DFT results

When CuGe4Ni3Y2 in P-4m2, No. 115 is calculated with r2SCAN, the density of states within about 0.4 eV of the Fermi level is 0.422 states/eV per atom.
When inverse Heusler CoFe2Si in F-43m, No. 216 is calculated with HSE03 (remark: doubtful: the cells may be in different spin or electronic states, so their differences needn't come from the stated change), the density of states within about 0.4 eV of the Fermi level is 0.562 states/eV per atom and the spin polarisation near the Fermi level is -48.93 %.
We ran PBEsol on Cr4V3 in R3m, No. 160 and found that its density of states within about 0.4 eV of the Fermi level is 0.828 states/eV per atom.
We ran PBEsol on Sb substituting for Si in Fe6CoSi in P4/mmm (1 in 4) (remark: doubtful: the average over energy may be far from the value at the Fermi level itself, and can even change the other way) and found that its density of states within about 0.4 eV of the Fermi level is 0.866 states/eV per atom and its spin polarisation near the Fermi level is -13.23 %.
We ran PBEsol on an iodine-on-selenium substitution (site 2 of 2) in Ge2SbSe3Y6 in P-1, No. 2 (substituted fraction x = 1/12) and found that its density of states within about 0.4 eV of the Fermi level is 0.253 states/eV per atom.
We ran r2SCAN on a neutral S-on-Se antisite (site 2 of 3) in TaPt2S3Se3 in P3m1 (36-atom cell) and found that its density of states within about 0.4 eV of the Fermi level is 0.225 states/eV per atom.
We ran r2SCAN on a gadolinium-on-lanthanum substitution in LaMgSi2 in I4_1/amd, No. 141 (substituted fraction x = 1/8) and found that its density of states within about 0.4 eV of the Fermi level is 0.241 states/eV per atom, its spin polarisation near the Fermi level is -0.93 %, its net spin moment of the cell is 7.061 μB and its largest spin moment on one atom is 7.137 μB.
When Mn substituting for Si in 1T-SiTe2 in P-3m1 (1 in 9) is calculated with HSE06 (remark: doubtful), the density of states within about 0.4 eV of the Fermi level is 0.260 states/eV per atom and the net spin moment of the cell is 2.619 μB.
When a lanthanum-on-barium substitution in Al3BaMn in Pm-3m, No. 221 (substituted fraction x = 1/8) is calculated with r2SCAN+rVV10+SOC (remark: doubtful), the density of states within about 0.4 eV of the Fermi level is 0.335 states/eV per atom.
When a hafnium-on-yttrium substitution (12-fold site) in OY4 in Pm-3m, No. 221 (substituted fraction x = 1/32) is calculated with r2SCAN+SOC, the density of states within about 0.4 eV of the Fermi level is 1.167 states/eV per atom.
When a neutral vacancy on the boron sublattice in B2Pt6Y in P6/mmm, No. 191 (54-atom simulation cell) is calculated with PBEsol, the density of states within about 0.4 eV of the Fermi level is 0.335 states/eV per atom.
We ran rev-vdW-DF2 on Sr2CaAl9 in R-3m and found that its density of states within about 0.4 eV of the Fermi level is 0.400 states/eV per atom.